First-principles data

[PBEsol] monoclinic Ni4HfSrSi4 in C2/m: shortest distance from Hf to its first shell of neighbours = 2.926 Å, longest distance from Hf to its first shell of neighbours = 3.097 Å
[PBE] monoclinic Hf2Li6O7 in C2/c: shortest distance from Hf to its first shell of neighbours = 2.032 Å, longest distance from Hf to its first shell of neighbours = 2.153 Å
[PBEsol] monoclinic hafnium zirconate in Pc: shortest distance from Hf to its first shell of neighbours = 2.041 Å, longest distance from Hf to its first shell of neighbours = 2.218 Å
[r2SCAN] monoclinic TiHf3O8 in P2/m: shortest distance from Hf to its first shell of neighbours = 2.063 Å, longest distance from Hf to its first shell of neighbours = 2.082 Å
[PBE+D3(BJ)] monoclinic ZrHf2Se4Te2 in C2/m: shortest distance from Hf to its first shell of neighbours = 2.655 Å, longest distance from Hf to its first shell of neighbours = 2.881 Å
[PBE] tetragonal Zr3HfO8 in I-42m (remark: doubtful): shortest distance from Hf to its first shell of neighbours = 2.078 Å, longest distance from Hf to its first shell of neighbours = 2.078 Å
[PBEsol] HfTi3O8 in Cm: shortest distance from Hf to its first shell of neighbours = 1.983 Å, longest distance from Hf to its first shell of neighbours = 2.201 Å
[r2SCAN] monoclinic TiZr2Hf3N6 in C2/m: shortest distance from Hf to its first shell of neighbours = 2.191 Å, longest distance from Hf to its first shell of neighbours = 2.300 Å
[PBEsol] monoclinic hafnium titanate in Pc: shortest distance from Hf to its first shell of neighbours = 2.050 Å, longest distance from Hf to its first shell of neighbours = 2.229 Å
[r2SCAN] monoclinic Hf3NbO8 in P2/m: shortest distance from Hf to its first shell of neighbours = 2.064 Å, longest distance from Hf to its first shell of neighbours = 2.089 Å
[PBE] monoclinic Zr4HfN5 in C2/m: shortest distance from Hf to its first shell of neighbours = 2.255 Å, longest distance from Hf to its first shell of neighbours = 2.255 Å
[PBE+D3(BJ)] monoclinic TaHfSe4 in C2/m: shortest distance from Hf to its first shell of neighbours = 2.646 Å, longest distance from Hf to its first shell of neighbours = 2.655 Å
[PBEsol] monoclinic Ti2ZrHfGe4Si4 in C2: shortest distance from Hf to its first shell of neighbours = 2.642 Å, longest distance from Hf to its first shell of neighbours = 2.892 Å
[PBE] monoclinic Ti2Hf3N5 in C2/m: shortest distance from Hf to its first shell of neighbours = 2.205 Å, longest distance from Hf to its first shell of neighbours = 2.266 Å
[r2SCAN] monoclinic Nb2HfN3 in P2/m: shortest distance from Hf to its first shell of neighbours = 2.183 Å, longest distance from Hf to its first shell of neighbours = 2.243 Å
[r2SCAN] monoclinic ZrHfN2O in Cm: shortest distance from Hf to its first shell of neighbours = 2.051 Å, longest distance from Hf to its first shell of neighbours = 2.357 Å